Calculated properties

crystal, system, method, remark, result
"aqueous cleavage of the Si-Ge bond of SiH2-Ge on an edge of a ten-atom cage cut from silicon and capped with H, as on a (100) face, with Si elsewhere (a cluster model of SiGe) by F⁻", "plus 3 explicit H2O, etchant conc. 1 M, proceeding associatively", r2SCAN-D4/SMD//B3LYP-D4, this method missed its lab check; ωB97M-V's barriers for Ge and SiGe are far above those from measured etch rates, activation free energy at 25 °C (largest rise from the reactants or any earlier minimum) 77.6 kJ mol⁻¹; log10 of the reaction rate per bond in 1/s from the Eyring equation at 25 °C with 1 M etchant -0.8
the aqueous cleavage of the Sc-O bond of Sc(OH)2(H2O)-OSi(OH)3 (a cluster model of a silicate of Sc) by H3PO4, "3 further explicit waters, etchant at 1 mol/L, an alternative to the lowest path found, a path on which the metal first binds the new group", r2SCAN-D4/SMD//B3LYP-D4, "this method missed its lab check; the metal has fewer neighbors than in many solids, so may react far more easily than its film; the metal may hold too few waters; ωB97M-V's barriers on metals are below measured ones; forms with a further bridge, which can be much lower, were left out", activation free energy at 25 °C (largest rise from the reactants or any earlier minimum) 61.1 kJ mol⁻¹